{"formula": "Ba2Ag2O3", "sg": "C2/m, monoclinic", "xc": "DFT-r2SCAN", "mean clamped-ion dielectric constant": 4.243, "directionally averaged long-wavelength refractive index": 2.060}